Computed values

Compound & System & Theory & Remark & net growth per cycle of ruthenium at a deposition temperature of 100 °C [atoms/nm²] & net growth per cycle of ruthenium at a deposition temperature of 200 °C [atoms/nm²] & net growth per cycle of ruthenium at a deposition temperature of 300 °C [atoms/nm²] & net growth per cycle of ruthenium at a deposition temperature of 400 °C [atoms/nm²] \\
\hline
thermal ALD of Ru on Ru(0001) from Ru(EtCp)(dmpd), then HI, then H2 & doses: 10 Pa for 2 s then 100 Pa for 10 s then 100 Pa for 10 s, with 5 s purges, dmpd: 2,4-dimethylpentadienyl & a mean-field microkinetic model on RPBE//rev-vdW-DF2 (worse than guessing on published processes) & this model missed its lab check; the model has no sink for the precursor's carbon, so any that stays limits growth; no growth of Ru; that may be false, as this functional puts deposition too far uphill & 0.00 & 0.00 & 0.00 & 0.00 \\